Calculated properties

Formula & Space group & Case & Method & Remark & Result \\
\hline
rock-salt plutonium monoarsenide(110) slab & - & 12.2 Å thick layer & DFT (PBEsol) & - & net magnetization 2.50 μ_B/atom \\
TiAl$_{2}$(10$\bar{1}$0) slab & P6$_{3}$/mmc, no. 194 & 8.8 Å thick layer & DFT (PBEsol) & - & density of states within about 0.2 eV of the Fermi energy 0.726 states/eV per atom \\
MgNi$_{4}$Ga$_{3}$(10$\bar{1}$0) slab & R$\bar{3}$m, no. 166 & 3.6 Å thick layer & r2SCAN+rVV10 & - & surface formation energy 1.85 J m-2 \\
Sn$_{2}$HfZrS$_{6}$ & Pmc2$_{1}$, no. 26 & - & PET-OMAD-S (machine-learned potential) & - & K$_{0}$ 28 GPa \\
Pb$_{4}$S$_{3}$Se & Cmmm, no. 65 & neutral oxygen interstitial, pure-element reservoirs, 32-atom supercell & DFT (PBEsol) & - & E$_{form}$ -0.36 eV \\
copper indium ditelluride & I$\bar{4}$2d, no. 122 & substitutional antimony impurity at the indium site, substitution level 1/8 & DFT (r2SCAN) & - & substitution energy E$_{sub}$ 1.84 eV \\
Ru$_{3}$Ir & P6$_{3}$/mmc, no. 194 & substitutional copper impurity at the ruthenium site, substitution level 1/18 & DFT (PBEsol) & - & density of states within about 0.4 eV of the Fermi energy 0.862 states/eV per atom \\
Ba$_{2}$SnTe$_{3}$(001) slab & C2/c, no. 15 & 13.6 Å thick layer & DFT (PBEsol) & - & EA 2.42 eV \\
nickel metasilicate & C2/c, no. 15 & - & DFT (r2SCAN) & doubtful & m$_{e}$* 8.37 m₀ \\
Mg$_{3}$Ga$_{2}$Al(010) slab & Ibam, no. 72 & 7.1 Å thick layer & r2SCAN+SOC & doubtful: it includes the strain energy of another functional's geometry & surface formation energy 0.72 J m-2 \\
HgGeF$_{6}$ & R$\bar{3}$, no. 148 & substitutional silver impurity at the mercury site, substitution level 1/4 & hybrid DFT (HSE06) & doubtful: it includes the strain energy of another functional's geometry & substitution energy E$_{sub}$ 1.40 eV \\
Hf$_{3}$Ti$_{4}$N$_{7}$ & I4mm, no. 107 & substitutional zirconium impurity at the titanium site (site 4 of 4), with 25% zirconium & WC & - & density of states within about 0.4 eV of the Fermi energy 0.364 states/eV per atom \\
Ba$_{2}$ZnO$_{3}$ & C2/c, no. 15 & - & r2SCAN+rVV10 & doubtful: it includes the strain energy of another functional's geometry & formation enthalpy -2.52 eV/atom \\
Zr2MnIr2NiAl2 & P-4m2 & Mo substituting for Zr, 1 in 8 & hybrid DFT (HSE06) & - & density of states within about 0.4 eV of the Fermi energy 0.257 states/eV per atom \\
SmCuO2 & R-3m & (11-20) surface, 3.6 Å film & N12 & - & EA 3.88 eV \\
Cd$_{2}$In$_{2}$O$_{5}$ & R3m, no. 160 & - & DFT (LDA) & doubtful: the gap is so narrow that the bands may be crossed or inverted & calculated band-gap energy 0.04 eV \\
Ta$_{4}$AlSi & I422, no. 97 & substitutional tungsten impurity at the tantalum site, substitution level 1/16 & HISS & - & density of states within about 0.4 eV of the Fermi energy 0.421 states/eV per atom \\
3R-gallium monoselenide & - & substitutional lead impurity at the gallium site (site 2 of 2), substitution level 1/14 & PET-OMat-S+D3(BJ) (machine-learned potential) & - & substitution energy E$_{sub}$ 1.35 eV \\
Ta$_{2}$Ru$_{5}$Rh & Amm2, no. 38 & - & MACE-MPA-0 (machine-learned potential) & - & volume per atom 14.9 Å³ per atom \\
PtNi2B & Cmcm & (010) surface, 8.3 Å film & DFT (PBEsol) & - & density of states within about 0.2 eV of the Fermi energy 0.708 states/eV per atom \\
ScIn2CrO6 & R3 & - & DFT (PBEsol) & doubtful & hole effective mass (harmonic mean over directions) 3.866 m₀ \\
Ca$_{5}$S$_{4}$Se(100) slab & C2/m, no. 12 & 11.6 Å thick layer & hybrid DFT (HSE06) & - & mean NN distance 2.706 angstrom; distance between the top and bottom atomic planes of the slab 10.39 angstrom; minimum nearest-neighbour distance 2.577 angstrom \\
Nb4W2C5 & C2 & P substituting for C (site 4 of 5), 1 in 15 & HISS & - & density of states within about 0.4 eV of the Fermi energy 0.342 states/eV per atom \\
Au$_{8}$Ag$_{3}$Ga$_{2}$ & Cmmm, no. 65 & neutral silver vacancy (10-fold site), 26 atoms per supercell & DFT (r2SCAN) & - & mean outward relaxation of the nearest neighbours around the defect -0.031 angstrom; maximum atomic displacement in the host lattice 0.087 angstrom \\
La$_{2}$Zn$_{3}$Ge & Pmm2, no. 25 & substitutional mercury impurity at the zinc site (next to 2 Ge and 1 Zn), substitution level 1/12 & HSEsol & - & density of states within about 0.4 eV of the Fermi energy 0.618 states/eV per atom \\
Mn$_{8}$GaGe$_{3}$ & Amm2, no. 38 & - & hybrid DFT (HSE06) & doubtful: it includes the strain energy of another functional's geometry & formation enthalpy -0.03 eV/atom \\
CsTaP2O8 & C2/m & - & DFT (PBEsol) & - & m$_{e}$* 1.08 m₀ \\
TiMnPtAl & F$\bar{4}$3m, no. 216 & substitutional scandium impurity at the titanium site, substitution level 1/8 & DFT (r2SCAN) & doubtful: the moment doesn't fit the electron count, so bands are partly filled on this k-mesh & total magnetic moment per cell 0.778 Bohr magnetons; maximum atom-resolved spin moment 0.153 Bohr magnetons \\
In$_{4}$Ga$_{3}$Te$_{6}$Se & P$\bar{1}$, no. 2 & neutral selenium interstitial, 28 atoms per supercell & hybrid DFT (HSE06) & - & density of states within about 0.4 eV of the Fermi energy 0.352 states/eV per atom \\
La$_{6}$PtSe$_{5}$ & C2/m, no. 12 & substitutional zirconium impurity at the lanthanum site (site 1 of 2), substitution level 1/18 & DFT (PBEsol) & - & substitution energy E$_{sub}$ 1.77 eV \\
TaW4Mo & P-3m1 & - & DFT (r2SCAN) & - & formation enthalpy -0.08 eV/atom \\
LaPtAuSi$_{2}$(100) slab & P4/nmm, no. 129 & 6.5 Å thick layer & AM05 & doubtful: it includes the strain energy of another functional's geometry & surface formation energy 1.54 J m-2 \\